Calculated properties

Crystal & System & Theory & Remark & (+4/+3) charge transition level above the VBM of amorphous InGaZn$_{4}$O$_{7}$ [eV] \\
\hline
N on O's site with added H near the interface of amorphous HfO2 on amorphous InGaZn4O7 & 0.5 Å into the amorphous InGaZn4O7 from interface 1 & HSE06 & one site in one model; the glass itself may hold the carrier; the passivant doesn't stay bonded at the defect; a nearby site is lower; a lower state of another sort isn't counted; includes a wider rearrangement of the stack; its depth differs with its charge; this method missed its lab check & 1.60 \\